First-principles data

With spin-polarised G₀W₀@HSE06, we obtain for MnNiO6Tl2 (R3) (start: HSE06) an onset of empty d states above EC in HSE06-based G0W0 of 1.05 eV.

Calculations on CaMn2Sb2 (P-3m1) (start: HSE06) with spin-polarised G₀W₀@HSE06 yield an onset of empty d states above EC in HSE06-based G0W0 of 0.00 eV.